| Compound | System | Method | Remark | Quadrupole coupling eQVzz/h of ⁷⁵As [MHz] | Field-gradient asymmetry η | Net spin on the atom (in its Voronoi cell) [electrons] | Net s spin on the atom (in its PAW sphere) [electrons] | Net p spin on the atom (in its PAW sphere) [electrons] |
|---|---|---|---|---|---|---|---|---|
| GaAs | Sn_{Ga}–V_{Ga}, charge -1, spin 1/2, about C1 symmetry, nucleus: As with 4 Ga at 2.45 to 2.48 Å, 4.07 Å from the atom with the most spin, the higher in isotropic coupling's size of 2 such | HSE06 | probably depends on the cell's size; sensitive to the k-mesh | 13.2 | 0.56 | 0.047 | 0.001 | 0.028 |